DFT results

CdSO4 [Cmcm], at 300 K by r²SCAN -> median speed (heat carriers along the worst direction) 1.8 km/s, median lifetime (heat carriers along the worst direction) 5.6 ps